DFT results

[LAK on r2SCAN geometries] amorphous InGaZnO₄ with a low mass density of 5.53 g cm⁻³, O atom (bonded to 1 In, 1 Ga and 2 Zn; 2.47 Å from the defect) at an O vacancy holding two H (charge 0; as two H on metals; the missing O was bonded to 4 In; nearest metals In at 2.1 Å, In at 2.3 Å, In at 2.3 Å, In at 2.5 Å and Zn at 3.5 Å) (remark: such values missed their lab check; a learned potential made the glass; the structure isn't a minimum in HSE06): NQCC C_Q for ¹⁷O = 3.08 MHz